Compound  System  Functional  Remark  Result
YGa$_2$/diamond(111) stack  -  r²SCAN  -  interfacial energy per unit area (γ$_{int}$) 3.20 J/m2
nitrogen impurity on the C site at the 4H-SiC(0001)/Ti$_3$SiC$_2$(0001) interface  sheet concentration of 3.05×10¹⁴ atoms/cm²  r²SCAN  an idealized interface; this method failed its lab check on Si and Ge  relative energy of the dopant on a bulk-like C site in 4H-SiC, referenced to the main interface site 2.07 eV; energy change on moving the impurity from the main interface site to a substitutional C site in the sixth atomic plane of 4H-SiC 1.88 eV; substitutional site energy on the C site in the fourth atomic layer of 4H-SiC, relative to the main interface site 1.63 eV; layer-resolved impurity site energy, carbon site, atomic layer 2 of SiC (4H polytype), vs. main interface site 1.20 eV; relative energy (C site in the 2nd atomic layer of Ti$_3$SiC$_2$ vs. main interface site) 0.00 eV; energy at the C site in bulk Ti$_3$SiC$_2$ relative to the main interface site 0.06 eV